{"formula": "LiPuOTe", "sg": "P4/nmm, tetragonal", "xc": "r2SCAN", "effective mass of holes in the a–b plane [m0]": 5.4, "m_h* (∥ c) [m0]": 7.8}
{"formula": "Gd6FeCl10", "sg": "P-1, triclinic", "xc": "r²SCAN+rVV10", "hole effective mass m_h* at 18° to the [1−10] axis [m0]": 13}
{"formula": "Sr2TiWO6", "sg": "P-1, triclinic", "xc": "r²SCAN+U", "hole effective mass m_h* at 7° to the [1−10] axis [m0]": 2.3, "m_h* (4° from c*) [m0]": 3.1, "hole effective mass m_h* at 8° to the [110] axis [m0]": 4.0}
{"formula": "NaGdOSe", "sg": "I-4m2", "xc": "r2SCAN", "effective mass of holes in the a–b plane [m0]": 0.63}
{"formula": "BaVS3", "sg": "Cc, monoclinic", "xc": "r2SCAN", "effective mass of holes at 12° to the c-axis [m0]": 2.8, "m_h* (∥ b) [m0]": 5.4, "hole effective mass m_h* at 12° from the (100) normal [m0]": 9.6}
{"formula": "SbPO4", "sg": "Pnma, orthorhombic", "xc": "r²SCAN+rVV10", "m_h* (∥ b) [m0]": 0.46, "m_h* (∥ c) [m0]": 0.95, "effective hole mass parallel to a [m0]": 4.4}
{"formula": "CrSbSe3", "sg": "P21/m, monoclinic", "xc": "r²SCAN+rVV10", "hole effective mass m_h* at 16° to the [101] axis [m0]": 0.32, "hole effective mass m_h* at 3° to the [10−1] axis [m0]": 0.70, "m_h* (∥ b) [m0]": 0.88}
{"formula": "C12H9Cl4NO2", "sg": "P-1, triclinic", "xc": "r²SCAN+rVV10", "effective mass of holes at 17° to the a-axis [m0]": 2.1, "hole effective mass m_h* at 2° to the [110] axis [m0]": 5.0}
{"formula": "KLiU2S5", "sg": "I4/mcm, tetragonal", "xc": "r2SCAN", "effective mass of holes in the a–b plane [m0]": 5.4, "m_h* (∥ c) [m0]": 18}
{"formula": "ordered Cs0.5Na0.5AgPo", "sg": "P-3m1, trigonal", "xc": "r²SCAN+rVV10", "effective mass of holes in the a–b plane [m0]": 0.31, "m_h* (∥ c) [m0]": 1.8}
{"formula": "Bi2MgTe4", "sg": "R-3m, rhombohedral", "xc": "r²SCAN+rVV10", "effective mass of holes in the a–b plane [m0]": 0.43, "m_h* (∥ c) [m0]": 0.61}
{"formula": "MnSi(BO3)2", "sg": "R-3, rhombohedral", "xc": "r²SCAN+U", "effective mass of holes in the a–b plane [m0]": 4.3, "m_h* (∥ c) [m0]": 10}